ligand-elimination step Ru(C2H5)* + H* → Ru* + C2H6* on Ru(0001) | r²SCAN+rVV10//rev-vdW-DF2 (remark: this method puts whole depositions too far uphill) | reaction energy E_rxn, non-interacting separate adsorbates 0.51 eV
reaction CHCCHCHCC* + O* → CCCHCHCC* + OH* on the Mo(110) surface | r²SCAN+rVV10//rev-vdW-DF2 (remark: not checked against measurements) | reaction energy E_rxn, non-interacting separate adsorbates 1.17 eV